Computed values

Compound, Space group, System, Functional, Result
rhombohedral PbMgSSe(11-20) surface, R3m, 4.0 Å thick, PBEsol, computed minimum direct band gap 2.690 eV
orthorhombic ordered AlSe0.5S0.5, Pmn21, -, PET-MAD-S 1.6+D3(BJ) (machine-learned potential), volume 24 Å³ per atom
cubic nickel disilicide (NiSi2), Fm-3m, "(110)-oriented surface, 17.3 Å thick", revPBE, "near-Fermi-level density of states (DOS, window half-width ≈ 0.2 eV) 0.297 states/eV per atom"
3R-TaS2, R3m, "sheet, 2 layers", r2SCAN+D3(BJ), energy of cleavage 0.5 J/m²